Computed values

PBE predicts that trigonal TiCo6Ge3Si3 (space group P3m1, #156) has a volume of 12 Å³ per atom.
Stillinger-Weber (force field) predicts that trigonal Cd2HgS2Se (space group P3m1, #156) (remark: without LO-TO splitting) has a top optical phonon of 359 cm⁻¹.
PBEsol predicts that TiCrC2 (space group R-3m) (-1.5% biaxial strain in the (11-20) plane) has a lattice constant c of 14.21 Å, a density of 5.873 g/cm³, a mean distance to the nearest neighbour of 2.026 Å, a shortest distance from C to its first shell of neighbours of 2.006 Å, a longest distance from C to its first shell of neighbours of 2.106 Å and a strain normal to the (11-20) plane of 0.962 %.
PBEsol predicts that monoclinic In2GaAlN4 (space group Pm, #6) (remark: without LO-TO splitting) has a top optical phonon of 694 cm⁻¹.
LAK gives IrTiSi2 (space group Pmn21) (remark: doubtful: it includes the strain energy of another functional's geometry) an energy of formation of -0.5 eV per atom.
r²SCAN predicts that tetragonal ordered In0.75Ga0.25Te (space group I422, #97) has a mean electron mass of 0.17 electron masses.
PBEsol predicts that trigonal ordered Ga0.5Al0.5N (space group P3m1, #156) has a volume of 11 Å³ per atom.
PBE predicts that orthorhombic In2GaAs3 (space group Imm2, #44) has an energy of formation of -0.3 eV per atom.